Computed values

Within harmonic transition-state theory on rev-vdW-DF2, the reaction Ir(C2H4)2(Cp)* + H* → Ir(C2H4)2* + CpH* on Si-terminated IrSi(011) (axes b < a < c) (remark: this method missed its lab check on barriers; the path may rise further; only an estimate, as no saddle converged) is found to have a log10 of the site-normalized backward rate constant in s⁻¹ at unit coverages, 300 °C of -15.2.

Within harmonic transition-state theory on optB88-vdW//rev-vdW-DF2, SiH3SiH2(ads) → SiH3(ads) + SiH2(ads) on ScSi(010) (Sc/Si termination, cell axes c < a < b) (remark: the same calculation in rev-vdW-DF2 missed its lab check on barriers; the program warned about an electronic state) is found to have a log10 of the site-normalized backward rate constant in s⁻¹ at unit coverages, 300 °C of 5.0.

the reaction HCl* + O* → OH* + Cl* on Mo/N-terminated β-Mo2N(001) was studied in harmonic transition-state theory on RPBE//rev-vdW-DF2 (remark: no saddle, as the path falls straight to the products), where its log10 of the site-normalized backward rate constant in s⁻¹ at unit coverages, 300 °C equals 1.5.

Al(CH3)Cl2(ads) → Al(CH3)Cl(ads) + Cl(ads) on the Mo(110) surface was studied in harmonic transition-state theory on r²SCAN+rVV10//rev-vdW-DF2 (remark: the same calculation in rev-vdW-DF2 missed its lab check on barriers; a pose with a barely broken bond is lower; no saddle, as the path falls straight to the products; a reactant or product has no intact minimum; further bonds break past the saddle), where its log10 of the site-normalized backward rate constant in s⁻¹ at unit coverages, 300 °C equals 13.1.

the reaction Mo(CH3C(CH2)(CH3)N)((CH3)3CN)(N(CH3)2)2* → Mo((CH3)3CN)(N(CH3)2)2* + CH3C(CH2)(CH3)N* on Si-terminated tetragonal MoSi2(112) was studied in harmonic transition-state theory on r²SCAN+rVV10//rev-vdW-DF2 (remark: the same calculation in rev-vdW-DF2 missed its lab check on barriers; the surface itself rearranges; the barrier may be far too high, as the path may not begin at the reactant's lowest pose), where its log10 of the site-normalized backward rate constant in s⁻¹ at unit coverages, 300 °C equals -17.4.

Within harmonic transition-state theory on RPBE//rev-vdW-DF2, the reaction CH3NH* → CH3* + NH* on Si-terminated PtSi(011) (axes b < a < c) (remark: the surface itself rearranges) is found to have a log10 of the site-normalized backward rate constant in s⁻¹ at unit coverages, 300 °C of -12.0.

Within harmonic transition-state theory on optB88-vdW//rev-vdW-DF2, Rh–Cl bond scission in RhCl* to give Rh* and Cl* on O-modified Rh(211) (7.5 O adatoms per nm²) (slab area 1.07 × 10⁻¹⁴ cm² per cell) (remark: the same calculation in rev-vdW-DF2 missed its lab check on clean surfaces' barriers; the barrier may be far too high, as the path may not begin at the reactant's lowest pose; the surface itself rearranges; the layer rearranges into a higher form than its reference, and a lower one may exist) is found to have a log10 of the site-normalized backward rate constant in s⁻¹ at unit coverages, 300 °C of 10.1.

Within harmonic transition-state theory on RPBE//rev-vdW-DF2, the dissociation of adsorbed SiClF3 into adsorbed SiClF2 and F on the Co/Si-terminated CoSi(100) surface (remark: only an estimate, as no saddle converged) is found to have a log10 of the site-normalized backward rate constant in s⁻¹ at unit coverages, 300 °C of 0.2 and a log10 of the reaction probability per gas-surface collision at 300 °C of -13.6.

Within harmonic transition-state theory on rev-vdW-DF2, SiI2N(C(CH3)(NCH3))(CH3)* + I* formation from SiI3N(C(CH3)(NCH3))(CH3)* on (110)-oriented, Ru/Si-terminated RuSi in its CsCl-type phase (remark: this method missed its lab check on barriers) is found to have a log10 of the site-normalized backward rate constant in s⁻¹ at unit coverages, 300 °C of -8.2 and a log10 of the reaction probability per gas-surface collision at 300 °C of 0.0.

Within harmonic transition-state theory on RPBE//rev-vdW-DF2, the reaction CH3CHCH2* → CH2CHCH2* + H* on Si-terminated CoSi2(111) is found to have a log10 of the site-normalized backward rate constant in s⁻¹ at unit coverages, 300 °C of 8.7 and a log10 of the reaction probability per gas-surface collision at 300 °C of -10.7.

Within harmonic transition-state theory on optB88-vdW//rev-vdW-DF2, the dissociation of adsorbed TiI4 into adsorbed TiI3 and I on the N/Ti-terminated TiN(100) surface (remark: the same calculation in rev-vdW-DF2 missed its lab check on barriers; DFT didn't follow the whole path) is found to have a log10 of the site-normalized backward rate constant in s⁻¹ at unit coverages, 300 °C of 0.2 and a log10 of the reaction probability per gas-surface collision at 300 °C of 0.0.

Within harmonic transition-state theory on RPBE//rev-vdW-DF2, cleavage of hydrogen from surface-bound CH3CHC, with CH2CHC and H both staying adsorbed, on TaSi2(10-12) terminated by silicon (remark: the surface itself rearranges) is found to have a log10 of the site-normalized backward rate constant in s⁻¹ at unit coverages, 300 °C of 6.7.